## V3As2O9 (P4bm), at 300 K
r2SCAN+U+rVV10 results
lattice thermal conductivity along the a axis within a single 100 nm grain: 5.0 W m-1 K-1
grain-interior phonon thermal conductivity parallel to b at 100 nm grain size: 5.0 W m-1 K-1
phonon thermal conductivity in the c direction inside one 100 nm grain: 2.8 W m-1 K-1

## iron(III) tantalate (Pbcn, no. 60), at 600 K
r2SCAN+U results
lattice thermal conductivity along the a axis within a single 100 nm grain: 2.6 W m-1 K-1
grain-interior phonon thermal conductivity parallel to b at 100 nm grain size: 2.9 W m-1 K-1
phonon thermal conductivity in the c direction inside one 100 nm grain: 3.1 W m-1 K-1

## CuInGa4Te8 (copper indium gallium telluride) (P-42m, no. 111), at 600 K
r2SCAN+rVV10 results
lattice thermal conductivity along the a axis within a single 100 nm grain: 1.7 W m-1 K-1
grain-interior phonon thermal conductivity parallel to b at 100 nm grain size: 1.7 W m-1 K-1
phonon thermal conductivity in the c direction inside one 100 nm grain: 1.0 W m-1 K-1

## Pt3CrO8 (P63mc), at 300 K
r2SCAN results
lattice thermal conductivity along the a axis within a single 100 nm grain: 18 W m-1 K-1
grain-interior phonon thermal conductivity parallel to b at 100 nm grain size: 18 W m-1 K-1
phonon thermal conductivity in the c direction inside one 100 nm grain: 8.2 W m-1 K-1

## Ba2MgAs2 (barium magnesium arsenide) (Cmc21, no. 36), at 300 K
r2SCAN+rVV10 results
lattice thermal conductivity along the a axis within a single 100 nm grain: 1.9 W m-1 K-1
grain-interior phonon thermal conductivity parallel to b at 100 nm grain size: 0.86 W m-1 K-1
phonon thermal conductivity in the c direction inside one 100 nm grain: 1.3 W m-1 K-1

## Pr3UO6Cl3 (P63/m), at 300 K
r2SCAN results
lattice thermal conductivity along the a axis within a single 100 nm grain: 0.95 W m-1 K-1
grain-interior phonon thermal conductivity parallel to b at 100 nm grain size: 0.95 W m-1 K-1
phonon thermal conductivity in the c direction inside one 100 nm grain: 2.3 W m-1 K-1

## ScAlSe3 (scandium aluminum selenide) (Pnma, no. 62), at 600 K
r2SCAN+rVV10 results
lattice thermal conductivity along the a axis within a single 100 nm grain: 1.1 W m-1 K-1
grain-interior phonon thermal conductivity parallel to b at 100 nm grain size: 4.9 W m-1 K-1
phonon thermal conductivity in the c direction inside one 100 nm grain: 1.2 W m-1 K-1

## K6CoS4 (potassium cobalt sulfide) (P63mc, no. 186), at 300 K
r2SCAN+rVV10 results
lattice thermal conductivity along the a axis within a single 100 nm grain: 1.0 W m-1 K-1
grain-interior phonon thermal conductivity parallel to b at 100 nm grain size: 1.0 W m-1 K-1
phonon thermal conductivity in the c direction inside one 100 nm grain: 1.1 W m-1 K-1

## intermetallic NaLi2AcBi2 (P-3m1, no. 164), at 300 K
r2SCAN+rVV10 results
lattice thermal conductivity along the a axis within a single 100 nm grain: 3.0 W m-1 K-1
grain-interior phonon thermal conductivity parallel to b at 100 nm grain size: 3.0 W m-1 K-1
phonon thermal conductivity in the c direction inside one 100 nm grain: 1.8 W m-1 K-1

## Li3Gd(BO3)2 (P21/c, no. 14), at 600 K
r2SCAN results
lattice thermal conductivity along the a axis within a single 100 nm grain: 1.9 W m-1 K-1
grain-interior phonon thermal conductivity parallel to b at 100 nm grain size: 1.5 W m-1 K-1
phonon thermal conductivity in the c direction inside one 100 nm grain: 1.6 W m-1 K-1

## SrGeWO6 (P312, no. 149), at 600 K
r2SCAN results
lattice thermal conductivity along the a axis within a single 100 nm grain: 2.2 W m-1 K-1
grain-interior phonon thermal conductivity parallel to b at 100 nm grain size: 2.2 W m-1 K-1
phonon thermal conductivity in the c direction inside one 100 nm grain: 1.4 W m-1 K-1

## MnRhSe2 (manganese rhodium selenide) (Pmm2, no. 25), at 300 K
r2SCAN+rVV10 results
remark: metallic, and in good metals electrons carry most of the heat; the lattice part leaves out scattering by electrons, so may be too high
lattice thermal conductivity along the a axis within a single 100 nm grain: 2.6 W m-1 K-1
grain-interior phonon thermal conductivity parallel to b at 100 nm grain size: 2.1 W m-1 K-1
phonon thermal conductivity in the c direction inside one 100 nm grain: 0.65 W m-1 K-1

## ordered LaIn0.5Ga0.5O3 (P21/c, no. 14), at 600 K
r2SCAN results
lattice thermal conductivity along the a axis within a single 100 nm grain: 2.1 W m-1 K-1
grain-interior phonon thermal conductivity parallel to b at 100 nm grain size: 1.9 W m-1 K-1
phonon thermal conductivity in the c direction inside one 100 nm grain: 2.1 W m-1 K-1

## CdSiN2 (I-42d), at 600 K
r2SCAN results
lattice thermal conductivity along the a axis within a single 100 nm grain: 5.6 W m-1 K-1
grain-interior phonon thermal conductivity parallel to b at 100 nm grain size: 5.6 W m-1 K-1
phonon thermal conductivity in the c direction inside one 100 nm grain: 5.4 W m-1 K-1

## Sr2Sb2O5 (Pnma, no. 62), at 300 K
r2SCAN results
lattice thermal conductivity along the a axis within a single 100 nm grain: 1.0 W m-1 K-1
grain-interior phonon thermal conductivity parallel to b at 100 nm grain size: 2.6 W m-1 K-1
phonon thermal conductivity in the c direction inside one 100 nm grain: 2.3 W m-1 K-1

## ordered Sr0.5Ca0.5TiN2 (P4mm, no. 99), at 300 K
r2SCAN results
lattice thermal conductivity along the a axis within a single 100 nm grain: 4.8 W m-1 K-1
grain-interior phonon thermal conductivity parallel to b at 100 nm grain size: 4.8 W m-1 K-1
phonon thermal conductivity in the c direction inside one 100 nm grain: 2.7 W m-1 K-1

## BaAuSeF (Cmme, no. 67), at 300 K
r2SCAN results
lattice thermal conductivity along the a axis within a single 100 nm grain: 1.2 W m-1 K-1
grain-interior phonon thermal conductivity parallel to b at 100 nm grain size: 1.2 W m-1 K-1
phonon thermal conductivity in the c direction inside one 100 nm grain: 0.73 W m-1 K-1

## AgTeO4 (P21/c, no. 14), at 600 K
r2SCAN results
lattice thermal conductivity along the a axis within a single 100 nm grain: 2.8 W m-1 K-1
grain-interior phonon thermal conductivity parallel to b at 100 nm grain size: 4.5 W m-1 K-1
phonon thermal conductivity in the c direction inside one 100 nm grain: 6.3 W m-1 K-1

## LaNiO2(O2) (P-1), at 300 K
r2SCAN+U results
lattice thermal conductivity along the a axis within a single 100 nm grain: 5.2 W m-1 K-1
grain-interior phonon thermal conductivity parallel to b at 100 nm grain size: 5.2 W m-1 K-1
phonon thermal conductivity in the c direction inside one 100 nm grain: 3.9 W m-1 K-1

## SrYScTe4 (P2/m), at 300 K
r2SCAN+rVV10 results
lattice thermal conductivity along the a axis within a single 100 nm grain: 2.6 W m-1 K-1
grain-interior phonon thermal conductivity parallel to b at 100 nm grain size: 2.9 W m-1 K-1
phonon thermal conductivity in the c direction inside one 100 nm grain: 1.7 W m-1 K-1

## Ca2TaWN5 (Cmc21), at 600 K
r2SCAN results
lattice thermal conductivity along the a axis within a single 100 nm grain: 3.7 W m-1 K-1
grain-interior phonon thermal conductivity parallel to b at 100 nm grain size: 1.2 W m-1 K-1
phonon thermal conductivity in the c direction inside one 100 nm grain: 1.1 W m-1 K-1

## AlRhF6 (aluminum rhodium fluoride) (R-3, no. 148), at 300 K
r2SCAN results
lattice thermal conductivity along the a axis within a single 100 nm grain: 11 W m-1 K-1
grain-interior phonon thermal conductivity parallel to b at 100 nm grain size: 11 W m-1 K-1
phonon thermal conductivity in the c direction inside one 100 nm grain: 15 W m-1 K-1

## BaPr2CoS5 (barium praseodymium cobalt sulfide) (I4/mcm, no. 140), at 300 K
r2SCAN results
lattice thermal conductivity along the a axis within a single 100 nm grain: 1.2 W m-1 K-1
grain-interior phonon thermal conductivity parallel to b at 100 nm grain size: 1.2 W m-1 K-1
phonon thermal conductivity in the c direction inside one 100 nm grain: 1.2 W m-1 K-1

## YMoN3 (Cmcm), at 600 K
r2SCAN results
lattice thermal conductivity along the a axis within a single 100 nm grain: 7.2 W m-1 K-1
grain-interior phonon thermal conductivity parallel to b at 100 nm grain size: 2.6 W m-1 K-1
phonon thermal conductivity in the c direction inside one 100 nm grain: 5.5 W m-1 K-1

## ordered Ga0.8Al0.2Sb (R3m, no. 160), at 600 K
r2SCAN+rVV10 results
lattice thermal conductivity along the a axis within a single 100 nm grain: 6.2 W m-1 K-1
grain-interior phonon thermal conductivity parallel to b at 100 nm grain size: 6.2 W m-1 K-1
phonon thermal conductivity in the c direction inside one 100 nm grain: 3.9 W m-1 K-1

## Ga2Al2As2O9 (Pbam, no. 55), at 300 K
r2SCAN results
lattice thermal conductivity along the a axis within a single 100 nm grain: 3.0 W m-1 K-1
grain-interior phonon thermal conductivity parallel to b at 100 nm grain size: 3.3 W m-1 K-1
phonon thermal conductivity in the c direction inside one 100 nm grain: 5.2 W m-1 K-1

## RbLiU2S5 (rubidium lithium uranium sulfide) (I4/mcm, no. 140), at 300 K
r2SCAN results
lattice thermal conductivity along the a axis within a single 100 nm grain: 1.6 W m-1 K-1
grain-interior phonon thermal conductivity parallel to b at 100 nm grain size: 1.6 W m-1 K-1
phonon thermal conductivity in the c direction inside one 100 nm grain: 0.87 W m-1 K-1

## InGa2AlO6 (C2/c), at 600 K
r2SCAN results
lattice thermal conductivity along the a axis within a single 100 nm grain: 3.1 W m-1 K-1
grain-interior phonon thermal conductivity parallel to b at 100 nm grain size: 3.9 W m-1 K-1
phonon thermal conductivity in the c direction inside one 100 nm grain: 5.0 W m-1 K-1

## HfH2S (R3m), at 300 K
r2SCAN results
lattice thermal conductivity along the a axis within a single 100 nm grain: 16 W m-1 K-1
grain-interior phonon thermal conductivity parallel to b at 100 nm grain size: 16 W m-1 K-1
phonon thermal conductivity in the c direction inside one 100 nm grain: 11 W m-1 K-1

## CaPdPt2O6 (calcium palladium platinum oxide) (Cmmm, no. 65), at 600 K
r2SCAN results
lattice thermal conductivity along the a axis within a single 100 nm grain: 9.9 W m-1 K-1
grain-interior phonon thermal conductivity parallel to b at 100 nm grain size: 7.5 W m-1 K-1
phonon thermal conductivity in the c direction inside one 100 nm grain: 16 W m-1 K-1

## Cs2KBP2 (C2/m, no. 12), at 300 K
r2SCAN+rVV10 results
lattice thermal conductivity along the a axis within a single 100 nm grain: 0.37 W m-1 K-1
grain-interior phonon thermal conductivity parallel to b at 100 nm grain size: 0.51 W m-1 K-1
phonon thermal conductivity in the c direction inside one 100 nm grain: 0.37 W m-1 K-1

## samarium(III) bromide (Cmcm, no. 63), at 600 K
r2SCAN+rVV10 results
lattice thermal conductivity along the a axis within a single 100 nm grain: 1.4 W m-1 K-1
grain-interior phonon thermal conductivity parallel to b at 100 nm grain size: 0.27 W m-1 K-1
phonon thermal conductivity in the c direction inside one 100 nm grain: 1.1 W m-1 K-1